compound	symmetry	case	method	⟨d(Si–P)⟩ (defect Si, 4 neighbors, 64-site cell, 1 k-point) [Å]
zinc-blende GaP	F-43m	Cd on Ga's site next to Si on Ga's site, charge 0, Cs symmetry	PBEsol at r2SCAN's lattice	2.284